YNi2Cu4 (I4/mmm) by PBEsol -> density of states within about 0.2 eV of the Fermi level 0.511 states/eV per atom, shear modulus (Hill average) 53.81 GPa, Young's modulus (Hill average) 143.9 GPa, elastic constant C11 202.8 GPa, elastic constant C12 147.4 GPa, elastic constant C13 88.32 GPa
Ta3Ru (Fm-3m) by r²SCAN -> density of states within about 0.2 eV of the Fermi level 0.593 states/eV per atom, mean Fermi velocity 5.192 10⁵ m/s
TiCoGeSi (Pmn21), (100) surface plane, slab thickness = 5.7 Å by WC -> density of states within about 0.2 eV of the Fermi level 0.792 states/eV per atom
SbP5 (P21/m), (001) surface plane, slab thickness = 16.3 Å by rVV10 -> density of states within about 0.2 eV of the Fermi level 0.071 states/eV per atom
Ta3Ru2Al (P4/mmm) by r2SCAN+SOC -> density of states within about 0.2 eV of the Fermi level 0.590 states/eV per atom
Ti3Te, (111)-oriented slab, thickness ≈ 7 Å by r²SCAN -> density of states within about 0.2 eV of the Fermi level 1.387 states/eV per atom
MgLu2Ge2 (P4/mbm), (100) surface plane, slab thickness = 14.1 Å by LDA -> density of states within about 0.2 eV of the Fermi level 0.381 states/eV per atom
WPd3, (100)-oriented slab, t_film ≈ 9 Å, surface ∥ parent {0001}_hex, Au replacing the outermost Pd by vdW-DF3-opt2 -> density of states within about 0.2 eV of the Fermi level 0.766 states/eV per atom
MgLaPd2Zn (I-4m2), (100) surface plane, slab thickness = 6.0 Å by r2SCAN+SOC -> density of states within about 0.2 eV of the Fermi level 0.368 states/eV per atom
Mn3Sn (P63/mmc), (0001) surface, 6.4 Å film by LDA -> density of states within about 0.2 eV of the Fermi level 1.550 states/eV per atom, spin polarisation near the Fermi level 14.38 %, largest spin moment on one atom 2.106 μB
Zr6In2N (Fm-3m), (111) surface plane, slab thickness = 10.3 Å by optPBE-vdW -> density of states within about 0.2 eV of the Fermi level 1.451 states/eV per atom
Pt7Ni2, (11-20)-oriented slab, ~7 Å slab cut parallel to the {211} planes of the cubic parent structure by r²SCAN -> density of states within about 0.2 eV of the Fermi level 1.028 states/eV per atom, spin polarisation near the Fermi level -29.98 %, largest spin moment on one atom 1.262 μB
Ca2Ni2Ga3 (C2/m), (100) surface plane, slab thickness = 13.4 Å by GAM -> density of states within about 0.2 eV of the Fermi level 0.610 states/eV per atom
TiMo8 (C2/m), (100) surface plane, slab thickness = 12.0 Å by LDA -> density of states within about 0.2 eV of the Fermi level 0.647 states/eV per atom
Ni3GeSi (P-6m2), (11-20) surface plane, slab thickness = 11.4 Å by HSE06 -> density of states within about 0.2 eV of the Fermi level 0.350 states/eV per atom
NaReF6 (Fm-3m), (110) surface, 8.9 Å film by PBEsol -> density of states within about 0.2 eV of the Fermi level 0.879 states/eV per atom, spin polarisation near the Fermi level 100 %, largest spin moment on one atom 1.202 μB
LaIr2GaGe (P4/nmm), (100) surface, 6.3 Å film by r2SCAN+D3(BJ) -> density of states within about 0.2 eV of the Fermi level 0.515 states/eV per atom
YIrPtSi2 (P4/nmm) by r2SCAN+D3(BJ)-ATM -> density of states within about 0.2 eV of the Fermi level 0.289 states/eV per atom
iron monoaluminide (FeAl) (Imma), (010) surface plane, slab thickness = 8.0 Å by PBEsol -> density of states within about 0.2 eV of the Fermi level 0.831 states/eV per atom, spin polarisation near the Fermi level -37.25 %, largest spin moment on one atom 2.149 μB
Au4Cu5Zn, (100)-oriented slab, thickness ≈ 13 Å, indices referred to the ordered cell by HSE06 (remark: doubtful) -> density of states within about 0.2 eV of the Fermi level 0.230 states/eV per atom
Au4Si (C2221), (001) surface plane, slab thickness = 7.8 Å by r²SCAN -> density of states within about 0.2 eV of the Fermi level 0.346 states/eV per atom
Ca3PdIn3Sn2 (P-62m), (10-10) surface plane, slab thickness = 6.5 Å by r²SCAN -> density of states within about 0.2 eV of the Fermi level 0.817 states/eV per atom
Nb5In2 (C2/m), (100) surface, 9.9 Å film by vdW-DF3-opt2 -> density of states within about 0.2 eV of the Fermi level 0.821 states/eV per atom
Ga8Sn (I4/mmm) by WC -> density of states within about 0.2 eV of the Fermi level 0.385 states/eV per atom
Cr2GaN (R3m) by HSE06 -> density of states within about 0.2 eV of the Fermi level 0.291 states/eV per atom, spin polarisation near the Fermi level 15.64 %
CaLaPd2As2 (P-3m1), (11-20) surface plane, slab thickness = 8.6 Å by HSE06 -> density of states within about 0.2 eV of the Fermi level 0.495 states/eV per atom
V2Ru, (0001)-oriented slab, ~13 Å slab cut parallel to the {111} planes of the cubic parent structure by HISS -> density of states within about 0.2 eV of the Fermi level 0.503 states/eV per atom
Sc6Sn2O, (0001)-oriented slab, ~10 Å thick, indexed on the ordered crystal's axes, outermost Sc replaced by Al by PBEsol -> density of states within about 0.2 eV of the Fermi level 0.761 states/eV per atom
ThIrAl (P-62m), (10-10) surface plane, slab thickness = 6.2 Å by PBEsol -> density of states within about 0.2 eV of the Fermi level 0.712 states/eV per atom
CaRhIrSn2 (P4/nmm), (100) surface plane, slab thickness = 4.4 Å by r²SCAN (remark: doubtful) -> density of states within about 0.2 eV of the Fermi level 0.613 states/eV per atom
CaZr4Zn5 (P4/mmm) by PBEsol -> density of states within about 0.2 eV of the Fermi level 0.484 states/eV per atom, shear modulus (Hill average) 41.92 GPa, Young's modulus (Hill average) 109.3 GPa, elastic constant C11 121.3 GPa, elastic constant C12 78.30 GPa, elastic constant C13 76.62 GPa
Al2B3As3Sb2 (Imm2), (010) surface, 5.6 Å film by r²SCAN (remark: doubtful: the cells may differ in a second way, such as a distortion that only some of them made, so their differences needn't come from the stated change) -> density of states within about 0.2 eV of the Fermi level 0.306 states/eV per atom